Calculated properties

Compound; Space group; System; Method; Density of electronic states g(E) within roughly 0.2 eV on either side of the Fermi level [states/eV per atom]
monoclinic intermetallic Pd2AuSn4; C2/m, no. 12; (110) surface plane, 11.2 Å thick; vdW-DF-cx; 0.420